DFT results

Formula; Symmetry; Case; Theory; Remark; Result
Ru4Rh5 (110) surface; No. 139; 11.3 Å thick; optB88-vdW; -; electron work function 5.30 eV
monoclinic As2Te3; -; Cr at the Te position (site 3 of 3), 1 in every 18 substituted; HSE06+D3(BJ); -; maximum site-projected spin moment 3.557 Bohr magnetons
Mg2Rh2Al; No. 127; neutral Mg vacancy, periodic cell with 40 atoms; DFT (PBEsol); -; average DOS within approximately ±0.4 eV of the Fermi level 0.236 states/eV per atom
ScPtGaAl (110) surface; No. 36; 11.5 Å thick; hybrid DFT (HSE06); -; average DOS within approximately ±0.2 eV of the Fermi level 0.397 states/eV per atom
PbSnO3 (100) surface; No. 12; 12.6 Å thick; DFT (r2SCAN); -; CBM depth below vacuum 4.28 eV
Cu2B2SSe3; No. 5; Zn at the Cu position, 1 in every 8 substituted; WC; doubtful: it includes the strain energy of another functional's geometry; energy of substitution 1.29 eV
TiGe3O8; No. 47; Ga at the Ge position (site 2 of 3), 1 in every 9 substituted; DFT (r2SCAN); -; energy of substitution 1.24 eV
TaNbP4; No. 1; -; hybrid DFT (HSE06); -; calculated E_g 0.00 eV
Pd3Au4Cu (010) surface; No. 12; 4.0 Å thick; hybrid DFT (HSE06); -; average DOS within approximately ±0.2 eV of the Fermi level 0.425 states/eV per atom
L12 MgPt3 (111) surface; -; 11.3 Å thick; DFT (LDA); -; calculated E_g 0.00 eV
TlCoF6; No. 148; Sc at the Co position, 1 in every 4 substituted; DFT (r2SCAN); doubtful: the cells may differ in a second way, such as a distortion that only some of them made, so their differences needn't come from the stated change; "average DOS within approximately ±0.4 eV of the Fermi level 0.038 states/eV per atom; spin polarization near E_F -99.63 %"
Ge2SSe; No. 14; -; DFT (LDA); -; m_h* (harmonic average over directions) 0.407 m₀
Nb3Si5C8; No. 156; N at the C position (site 4 of 8), 12.5% N substitution; DFT (r2SCAN); -; average DOS within approximately ±0.4 eV of the Fermi level 0.397 states/eV per atom
TaNb5As2P4; Cm; neutral O interstitial, 36-atom cell, from the pure elements; SevenNet-l3i5 (machine-learned potential); -; ΔE_f -1.32 eV
AlSe; R-3m; -; r2SCAN+D3(BJ); -; "isotropic shear modulus μ (Hill approximation) 18.24 GPa; Hill-averaged Young's modulus 45.63 GPa; elastic stiffness coefficient c11 96.18 GPa; elastic stiffness coefficient c12 27.68 GPa; elastic stiffness coefficient c13 9.24 GPa; elastic stiffness coefficient c33 33.23 GPa"
Ir7Cu; No. 225; neutral Cu vacancy, periodic cell with 32 atoms; hybrid DFT (HSE06); -; average DOS within approximately ±0.4 eV of the Fermi level 0.843 states/eV per atom
Ag4Al3; No. 139; -; BLYP; doubtful; average DOS within approximately ±0.2 eV of the Fermi level 0.314 states/eV per atom
ZrS; P4/nmm; (100) surface, 12.5 Å film; DFT (PBEsol); -; average DOS within approximately ±0.2 eV of the Fermi level 0.539 states/eV per atom
Ba2TeH2; No. 139; -; GLLB-SC; doubtful; m_h* (harmonic average over directions) 0.886 m₀
TiV2C2 (11-20) surface; No. 166; 7.3 Å thick; hybrid DFT (HSE06); doubtful: it includes the strain energy of another functional's geometry; surface energy per unit area 3.58 J/m²
Sb2SnSe5; P1; -; r2SCAN+D3(BJ); doubtful; m_h* (harmonic average over directions) 1.110 m₀
V2Co2Au; No. 127; -; r2SCAN+rVV10; -; average DOS within approximately ±0.4 eV of the Fermi level 0.919 states/eV per atom
Nb4CoRu3Al2; No. 5; -; PET-OMat-S (machine-learned potential); -; V/N 16.1 Å³ per atom
V3AgS6 (11-20) surface; No. 148; 8.2 Å thick; DFT (PBEsol); doubtful: the cells may differ in a second way, such as a distortion that only some of them made, so their differences needn't come from the stated change; average DOS within approximately ±0.2 eV of the Fermi level 0.529 states/eV per atom